Within r2SCAN meta-GGA, Y₆IrGe₂ (P6̄2m) is found to have a net magnetization of 0.17 μB per atom. Within r2SCAN+rVV10, NaTlNpTe3 (P21/m) is found to have an electric field gradient Vzz at Na of 0.131 ×10²¹ V/m², an EFG asymmetry parameter η at the Na site of 0.28, a size of the Na NMR quadrupolar coupling CQ of 0.330 MHz, a highest NQR transition frequency for Na of 0.167 MHz, an electric field gradient Vzz at Tl of -3.74 ×10²¹ V/m² and an EFG asymmetry parameter η at the Tl site of 0.85. Within r2SCAN meta-GGA, Zr₈Fe₂Zn (C2/m) is found to have a B0 of 92 GPa. Ca₃Au₄P₂ (C2/m) was studied in r2SCAN meta-GGA, where its L* (CIELAB colour) equals 75, its redness (a*) equals -2, its yellowness (b*) equals 2 and its chroma in the CIE L*a*b* colour space equals 3. Within r2SCAN meta-GGA, KPaUO6 (Imma) is found to have an average Bader charge of K of 0.93 e, an average Bader charge of Pa of 3.00 e, an average Bader charge of U of 3.04 e and an average Bader charge of O of -1.16 e. Pt₆InGe (P4/mmm) was studied in r2SCAN meta-GGA, where its plasma frequency equals 2.93 eV, its r.m.s. Fermi speed equals 3.19 ×10⁵ m/s, its resistivity–mean free path product (ρλ) equals 19.4 ×10⁻¹⁶ Ω m², its lowest free-carrier plasma energy equals 2.89 eV, its ωp,max equals 2.95 eV and its product of resistivity and electron mean free path along the most favourable axis equals 19.1 ×10⁻¹⁶ Ω m². Within r2SCAN meta-GGA, Zr₅TiIr₆ (C2/m) is found to have a reflectance at 450 nm of 51 %, a reflectance at 550 nm of 51 %, a reflectance at 633 nm of 52 % and a reflectance at 650 nm of 52 %. Within HSE06 hybrid DFT, MnSnRuO₆ (P4₂nm) is found to have a computed band gap of 1.42 eV. Within r2SCAN shifted to the HSE06 gap, Ag₂MgSiS₄ (I4̄2m) is found to have an ordinary-ray index of refraction at a wavelength of 589 nm of 2.35 and a RI at 589 nm (along c) of 2.46. AgCuPO₄ (I4̄) was studied in r2SCAN+U, where its mean Bader atomic volume of silver equals 18.6 Å³, its mean Bader atomic volume of copper equals 10.7 Å³, its mean Bader atomic volume of phosphorus equals 2.8 Å³ and its mean Bader atomic volume of oxygen equals 14.3 Å³. Within r2SCAN meta-GGA, CaScPd₂Al₄ (Amm2) is found to have a partial DOS of Ca 3d states at EF per eV and Ca atom of 0.41, a partial DOS of Sc 3d states at EF per eV and Sc atom of 1.03, a partial DOS of Pd 4d states at EF per eV and Pd atom of 0.14 and a partial DOS of Al 3p states at EF per eV and Al atom of 0.43. ThPoS (Pnma) was studied in r2SCAN+rVV10, where its electron effective mass along b equals 0.76 m_e, its effective mass of electrons along the crystallographic a axis equals 0.96 m_e and its electron mass parallel to the c-axis equals 0.99 m_e.